Computed values

SnGeS4 (Pc) by DFT-HSE06 => calculated band gap 3.13 eV
Pt3SSe2Te3 (P3m1), uniaxially strained by +3% along [1-100], zero transverse strain by HSE06+D3(BJ) => calculated band gap 0.00 eV